When Y5SbAs4 [I4/m] is calculated with r2SCAN+rVV10, the 16 component of the elastic stiffness tensor in Voigt notation is 19.6 GPa.

When HBr phase III [Cmc21] is calculated with r2SCAN+rVV10, the 11 component of the elastic stiffness tensor in Voigt notation is 11.2 GPa, the 12 component of the elastic stiffness tensor in Voigt notation is 4.7 GPa, the 13 component of the elastic stiffness tensor in Voigt notation is 3.3 GPa, the 22 component of the elastic stiffness tensor in Voigt notation is 11.9 GPa, the 23 component of the elastic stiffness tensor in Voigt notation is 7.3 GPa and the 33 component of the elastic stiffness tensor in Voigt notation is 14.6 GPa.